First-principles data

* Hf4TiN5 (C2/m): GGA-PBEsol lattice constant a 10.43 Å, lattice constant b 3.143 Å, lattice constant c 7.697 Å
* Fe2Co3Ni3 (P-4m2), Pd_Ni (next to 4 Co, 4 Fe and 4 Ni), dopant: Pd, 16.7%: DFT-LDA density of states within about 0.4 eV of the Fermi level 1.039 states/eV per atom, spin polarisation near the Fermi level -31.89 %, net spin moment of the cell 22.68 μB, largest spin moment on one atom 2.670 μB
* Nb3NiZn (I4mm): GGA-PBE volume 16.0 Å³/atom
* Mn3Ge (P63/mmc), (0001) surface, slab thickness = 8.2 Å: GGA-PBEsol mean distance to the nearest neighbour 2.409 Å, distance between the film's outermost nuclei 6.565 Å, shortest distance between two atoms 2.364 Å